MgPtNiIn (#216), +2% uniaxial strain along [111] by PBEsol+SOC => near-Fermi-level density of states (DOS, window half-width ≈ 0.2 eV) 0.521 states/eV per atom, Fermi velocity averaged over the Fermi surface 6.437 10⁵ m/s
CsEuTe2 (P63/mmc), +2.4% uniaxial strain along [0001] by r2SCAN => near-Fermi-level density of states (DOS, window half-width ≈ 0.2 eV) 0.859 states/eV per atom, electron spin polarization in an energy window around EF 74.79 %, max. atomic spin moment ms 6.286 μ_B, E_strain 2.168 meV atom⁻¹, uniaxial tensile stress (negative in compression) 0.647 GPa
Ni3Sn (P63/mmc), +1% uniaxial strain along [0001] by r2SCAN => near-Fermi-level density of states (DOS, window half-width ≈ 0.2 eV) 0.588 states/eV per atom, E_strain 0.982 meV atom⁻¹, uniaxial tensile stress (negative in compression) 2.543 GPa
Ti2Co3Al (#123), -0.75% biaxial strain in the (001) plane by r2SCAN => near-Fermi-level density of states (DOS, window half-width ≈ 0.2 eV) 0.380 states/eV per atom, electron spin polarization in an energy window around EF 76.61 %, max. atomic spin moment ms 1.264 μ_B
LaCoSn6 (#123), at 0.5 GPa by PBEsol => near-Fermi-level density of states (DOS, window half-width ≈ 0.2 eV) 0.800 states/eV per atom
hexagonal Pd2Ge by MS2 => near-Fermi-level density of states (DOS, window half-width ≈ 0.2 eV) 0.235 states/eV per atom
Cr2Hf2C3 (C2/m) by r2SCAN => near-Fermi-level density of states (DOS, window half-width ≈ 0.2 eV) 0.579 states/eV per atom
YUO4 (#123), +2.4% biaxial strain in the (001) plane, other dimensions held by HSE06 (remark: doubtful) => near-Fermi-level density of states (DOS, window half-width ≈ 0.2 eV) 0.121 states/eV per atom, electron spin polarization in an energy window around EF 100 %
VCo3 (#221), +0.8% biaxial strain in the (001) plane by LDA => near-Fermi-level density of states (DOS, window half-width ≈ 0.2 eV) 0.860 states/eV per atom, Fermi velocity averaged over the Fermi surface 2.827 10⁵ m/s, E_strain 1.842 meV atom⁻¹, mean in-plane normal stress in the tension-positive convention 3.723 GPa
Cu6Ga (R-3m), on the lattice of Cu6Pb by r2SCAN+SOC => near-Fermi-level density of states (DOS, window half-width ≈ 0.2 eV) 0.325 states/eV per atom
MgZrPd2 (#65), +1.5% biaxial strain in the (100) plane by mBEEF => near-Fermi-level density of states (DOS, window half-width ≈ 0.2 eV) 0.634 states/eV per atom
C15 ZrCr2 (Fd-3m) by r2SCAN => near-Fermi-level density of states (DOS, window half-width ≈ 0.2 eV) 0.615 states/eV per atom
1T-tantalum disulfide by BEEF-vdW => near-Fermi-level density of states (DOS, window half-width ≈ 0.2 eV) 0.530 states/eV per atom, Fermi velocity averaged over the Fermi surface 4.972 10⁵ m/s, isotropic shear modulus μ (Hill approximation) 21.57 GPa, polycrystalline Young's modulus (Hill) 52.86 GPa, elastic stiffness c11 152.7 GPa, elastic stiffness c12 31.60 GPa
tetrataenite (NiFe), +1.5% uniaxial strain along [110] by r2SCAN => near-Fermi-level density of states (DOS, window half-width ≈ 0.2 eV) 0.609 states/eV per atom, Fermi velocity averaged over the Fermi surface 5.274 10⁵ m/s, electron spin polarization in an energy window around EF -56.01 %, max. atomic spin moment ms 2.955 μ_B [observed: unstrained Fe0.5Ni0.5 (alloy, Fm-3m): ordered moment = 2.54 μB (single crystal, for Fe, 300 K, disordered, neutron scattering)]
Re3Ir (#221), +1% biaxial strain in the (001) plane by HSE06 => near-Fermi-level density of states (DOS, window half-width ≈ 0.2 eV) 0.506 states/eV per atom, Fermi velocity averaged over the Fermi surface 7.668 10⁵ m/s, E_strain 3.800 meV atom⁻¹, mean in-plane normal stress in the tension-positive convention 5.079 GPa
In4AlN3As2 (#8), +2% uniaxial strain along [010] by TM => near-Fermi-level density of states (DOS, window half-width ≈ 0.2 eV) 0.061 states/eV per atom